Simulation summary

When the (001) surface of rock-salt ScS (Fm-3m) (12.9 Å film) is calculated with DFT (PBEsol), the surface energy is 0.59 J/m2. We ran DFT (PBEsol) on the (11-20) surface of CoCu (P-6m2) (8.6 Å film) and found that its surface energy is 2.29 J/m2.